First-principles data

r²SCAN on r²SCAN+rVV10 geometries gives a C atom (in C13H17HfO; bonded to H, 2 C and Hf, and to Ru of the surface; one of 2 alike) of reacted Hf(MeCp)2Me(OMe) (split into C13H17HfO (on Ru) and CH3 (on Ru)) on Ru(0001) (clean surface) (coverage 0.63 per nm²) (remark: other products may be lower) a Bader charge of C (ground state) of -0.32 e, a Bader charge of C (with the core hole, counting its charge) of -1.30 e, an adsorbate's gain of Bader electrons with the core hole (which overstates the charge transfer) of 0.70 and a range of the initial-state C 1s shifts over the like atoms (highest less lowest) of 0.11 eV.
r²SCAN on r²SCAN+rVV10 geometries gives a C atom (bonded to 3 H and C; one of 3 alike) of intact adsorbed tBuNH2 on bare NiAl(110) (coverage 1.08 per nm²) a Bader charge of C (ground state) of -0.04 e and a range of the initial-state C 1s shifts over the like atoms (highest less lowest) of 0.30 eV.
r²SCAN on r²SCAN+rVV10 geometries gives a C atom (in CHO2; bonded to H and 2 O) of reacted HCOOH (split into CHO2 (on Si) and H (on O)) on dehydrated a-SiO2 surface carrying free OH groups (1.4 per nm²) alongside strained, exposed Si atoms (coverage 0.69 per nm²) (remark: one small patch, and a learned potential made the glass; the surface is metastable, as it has a lower form; other products may be lower; less sure, as electrons probably drifted into a level that the hole pulls down) a Bader charge of C (with the core hole, counting its charge) of 0.53 e and an adsorbate's gain of Bader electrons with the core hole (which overstates the charge transfer) of 0.18.
r²SCAN on r²SCAN+rVV10 geometries predicts that a C atom (in CH3Ga; bonded to 3 H and Ga) of reacted GaMe3 (split into CH3Ga (on Mo) and 2 × CH3 (on Mo)) on Mo(110) (clean surface) (coverage 0.89 per nm²) (remark: other products may be lower) has a Bader charge of C (ground state) of -0.41 e, a Bader charge of C (with the core hole, counting its charge) of -1.20 e and an adsorbate's gain of Bader electrons with the core hole (which overstates the charge transfer) of 0.84.